Calculated properties

With RPBE//rev-vdW-DF2, we obtain for the reaction HCOOH* → HCO* + OH* on Ru(10-15) precovered with 0.6 cymene per nm² (1.69 nm² cell, cymene: p-cymene) (remark: not checked against measurements; an adsorbed state may be short-lived; the search may have missed a lower arrangement of the layer) a reaction energy at infinite separation of the adsorbed species of -0.80 eV. With ωB97M-V/SMD//B3LYP-D4 with no outer waters, we obtain for [La(HO₂)(OH)(H₂O)₆]+ in water (distorted capped square antiprismatic, singlet, ligand bound by 1 O and 1 OH, protonated at coordinated O; ligand, in any protonation state: peroxide) a HOMO level of -9.450 eV, a lowest unoccupied molecular orbital (LUMO) energy (state may be diffuse) of 0.375 eV, a continuum solvation energy of -437.8 kJ mol⁻¹ and a dipole moment about the center of mass of 10.79 D. Calculations on Na-for-W substitution in amorphous W₂C (averaged over sites) with PBEsol on r²SCAN geometries (remark: not checked against measurements; a learned potential made the glass; only 2 sites gave a value; sites were chosen for an easy hop of the host's atom) yield a solute–vacancy binding energy for an adjacent W vacancy (positive = attraction) of -0.10 eV. Calculations on the gas-phase dissociative ionization e⁻ + SbPhCl2 → SbCl2 + Ph⁺ + 2 e⁻ with r²SCAN-D4//ωB97X-D3(BJ) (remark: not checked against measurements) yield a thermodynamic threshold energy at 0 K of 10.92 eV. With ωB97X-D3(BJ), we obtain for gaseous SiH2I2 (name: diiodosilane) a zero-point energy correction of 0.521 eV, a lowest normal-mode frequency (harmonic) of 86 1/cm and a harmonic wavenumber of the highest-frequency mode of 2301 1/cm. With HSE06-D3(BJ)//r²SCAN+rVV10, we obtain for the reaction SiMe2(NMe2)2 → SiMe2(NMe2)* + NMe2* (SiMe2(NMe2)2 = bis(dimethylamino)dimethylsilane) on amorphous Ta2O5 with 4.7 OH per nm² (1.27 nm² cell) (remark: not checked against measurements; one patch of a glass that a learned potential made; the slab has a lower form) a final-state energy with products adsorbed, relative to reactants at infinite separation of -1.62 eV. With HISS, we obtain for interstitial H near the interfaces of Hf₀.₅Zr₀.₅O₂ over SiO₂ on Si(001) (4.8 Å into the amorphous Hf0.5Zr0.5O2 from interface 2, the first interface of SiO2 with Hf0.5Zr0.5O2, bonded to 1 O at charge +1, bonded to 1 Hf + 2 Zr at charge -1, Fermi level at the VBM of Si, against H2 molecules) (remark: one site in one model; not checked against measurements) a formation energy, charge state +1 of 0.08 eV and a formation energy, charge state -1 of 0.87 eV. With r²SCAN, we obtain for the Σ11 (332)[1-10] symmetric tilt grain boundary in fcc Rh (remark: not checked against measurements) a work of separation, W_sep of 3.72 J m⁻². Calculations on the gas-phase ion-pair formation e⁻ + SiCpCl2 → SiCpCl⁺ + Cl⁻ + e⁻ with B2GP-PLYP-D3(BJ)//ωB97X-D3(BJ) (remark: not checked against measurements) yield a thermodynamic threshold energy at 0 K of 7.13 eV. With r²SCAN+rVV10, we obtain for (Be, Sn)-codoped w-GaN with Be on 25% and Sn on 25% of cation sites (fully relaxed Ga₂₄Be₁₂Sn₁₂N₄₈ supercell, one special quasi-random structure) a mean Bader net atomic charge on gallium of 1.64 e, a mean Bader net atomic charge on beryllium of 1.73 e, a mean Bader net atomic charge on tin of 2.02 e and a mean Bader net atomic charge on nitrogen of -1.76 e. Calculations on gaseous TaF4(OtBu) (name: (tert-butoxo)tetrafluorotantalum) with binary-encounter-Bethe (BEB) theory on Hartree-Fock orbitals with an ωB97M-V threshold (remark: not checked against measurements; Hartree-Fock's electronic state may differ from DFT's) yield a total cross section for ionization by electron impact at 100 eV of 17.5 Å², a total cross section for ionization by electron impact at 200 eV of 15.3 Å², a total cross section for ionization by electron impact at 500 eV of 9.70 Å² and a total cross section for ionization by electron impact at 1000 eV of 6.07 Å². With r²SCAN+rVV10//rev-vdW-DF2, we obtain for CH₃F adsorbed on the N-terminated (101̄1) surface of ε-TaN (remark: the same calculation in rev-vdW-DF2 missed its lab check) an energy of adsorption (negative = exothermic) of -1.00 eV and a formation energy relative to CH₄(g), HF(g) and H₂(g) of 0.20 eV. Calculations on the reaction In (adatom) + Si (top layer) → In (top layer) + Si (adatom) (incorporation of an adatom) on clean strained Si(001)-(2×1), ε∥ = −1.5% (2.29 nm² slab cell) with r²SCAN+rVV10 (remark: not checked against measurements) yield an incorporation energy (negative if favorable) of 0.63 eV. With TASK, we obtain for a Ge vacancy near the heterointerface of Si₀.₅Ge₀.₅ coherently grown on Si(001) (in the Si₀.₅Ge₀.₅, 3.5 Å away from interface 1, site bonded to 2 germanium and 2 silicon atoms) (remark: one site in one model; a nearby site is lower; a lower state of another sort isn't counted; the same calculation in HSE06 missed its lab check) a (0/-1) charge transition level above the VBM of Si₀.₅Ge₀.₅ of 0.18 eV. With HSE06 on r²SCAN+rVV10 geometries, we obtain for vacancy-compensated Ba-doped Pca2₁ HfO₂, Ba on 3.12% of cation sites and vacancies on 1.56% of O sites (Hf₃₁BaO₆₃ SQS (one configuration), (111) film strained biaxially by +1%, collective polarization reversal with role reversal of polar and spacer layers) a calculated band gap (at the transition state) of 5.70 eV. With BEEF-vdW on rev-vdW-DF2 geometries, we obtain for an ordered monolayer of the phosphonic acid C6H7O3P (R-PO(OH)2 → RPO3H* + H*, R = phenyl, H* on a surface anion) on adsorbate-free monoclinic ZrO₂(1̄11) surface (4.51 molecules per square nanometre, with 2 in the computational cell) (remark: this kind of calculation missed its lab check; such changes were mostly too negative) a coating-induced work function change Δφ from the vacuum level shift under flat-band conditions of -1.16 eV. With RPBE ΔSCF on r²SCAN+rVV10 geometries, we obtain for a C atom (in C3H9Pt; bonded to 3 H and Pt) of reacted Pt(MeCp)Me3 (split into C3H9Pt (on Si and Ti) and C6H7 (on Ti)) on bare C54-TiSi2(001) (coverage 0.64 per nm²) (remark: not checked against measurements; the thin slab distorts; the surface is metastable, as it has a lower form; other products may be lower) a ΔBE(C 1s) vs. C bonded to 3 H and Pt in MeCpPtMe3(g), after adding the work function Φ of the adsorbate-free surface of -1.84 eV. With ωB97M-V//ωB97X-D3(BJ), we obtain for the gas-phase dissociative ionization e⁻ + SiClBr2I → SiBr2I⁺ + Cl + 2 e⁻ (remark: not checked against measurements) a thermodynamic threshold energy at 0 K of 11.91 eV. Calculations on an ordered monolayer of the silanetriol C6H3F5O3Si (O-H* + R-Si(OH)3 → O-Si(OH)2R* + H2O, R = pentafluorophenyl) on α-cristobalite SiO₂(101) with 4.9 Q³ silanols per nm² (2.45 molecules per square nanometre, with 1 in the computational cell) with BEEF-vdW on rev-vdW-DF2 geometries (remark: this kind of calculation missed its lab check; such changes were mostly too negative; the silanes aren't cross-linked) yield a coating-induced work function change Δφ from the vacuum level shift under flat-band conditions of 0.62 eV. With rev-vdW-DF2, we obtain for the reaction IrCp(CO)2(g) + 5 (CH3)2NNH2(g) → Ir(s) + 5 CH3NCH2(g) + 5 HCN(g) + 2 CO(g) + 15/2 H2(g) (remark: this method missed its lab check, putting depositions too far uphill) an E_elec(products) − E_elec(reactants) of 9.80 eV, a free energy of reaction, ΔGr, at 200 °C and a partial pressure of 1 bar for each gas of -1.96 eV, a free energy of reaction, ΔGr, at 300 °C and a partial pressure of 1 bar for each gas of -3.92 eV and a free energy of reaction, ΔGr, at 400 °C and a partial pressure of 1 bar for each gas of -5.90 eV. With GGA-PBEsol, we obtain for vacancy-compensated Ca-doped Pca2₁ ZrO₂, Ca on 3.12% of cation sites and vacancies on 1.56% of O sites (Zr₃₁CaO₆₃ SQS (one configuration), (001) film strained biaxially by +1%, collective polarization reversal with role reversal of polar and spacer layers) (remark: not checked against measurements) an energy of the switched state relative to the initial state, with the dopant sites unchanged of 15.1 meV per formula unit and a half of the polarisation reversal 2P_s along the c-axis of 46.6 μC/cm2. With optB88-vdW//rev-vdW-DF2, we obtain for *CH₂ → *CH + *H on the Al/Ir-terminated IrAl(110) facet (remark: not checked against measurements) a reaction energy at infinite separation of the adsorbed species of -0.09 eV. Calculations on interstitial Al in zinc-blende GeSi (F-43m) (in the growth that favours it most, with chemical potentials relative to the elements of 0 eV for Al) with r²SCAN with HSE06 band edges (remark: a lower state may be missing; not checked against measurements) yield a ΔEf(q = +1) with the Fermi energy at the VBM of 2.44 eV and a formation energy with the Fermi level at midgap of 2.99 eV. With ωB97M-V//r²SCAN+rVV10, we obtain for the reaction N-[C3H7Cl2Si]* + HfCp(NMe2)3 → N-Hf(C5H5)(NMe2)2* + [C3H7Cl2Si]NMe2 (HfCp(NMe2)3 = (cyclopentadienyl)tris(dimethylamido)hafnium) at a full inhibitor layer of trichloro(propyl)silane (bound by Si(nPr)Cl3 + H* → SiC3H7Cl2* + HCl; 2.6 per nm²) on amorphous Si₃N₄ with surface densities of 4.3 NH₂ and 4.3 NH per nm² (lateral cell area: 1.16 nm²) (remark: not checked against measurements; from a constrained structure, not a true saddle; its edge-sharing tetrahedra may be unusually reactive; one patch of a glass that a learned potential made; the slab has a lower form) a ΔE‡ relative to the separated reactants of 6.10 eV and an ETS − EIS, with the adsorbed state as initial state (IS) of 7.04 eV.